Calculated properties

compound, space group, system, theory, computed bandgap [eV]
(100) LuCo2Ge2 surface, "I4/mmm, #139", film thickness 3.9 Å, DFT (r2SCAN), 0.00
(100) La5Se4S surface, "I4/mmm, #139", film thickness 4.2 Å, DFT (r2SCAN), 0.00
K4AuCuAsP, "Cm, #8", -, vdW-DF-C09, 1.08
(100) FrGaSSe surface, "P-1, #2", film thickness 16.6 Å, DFT (PBEsol), 2.29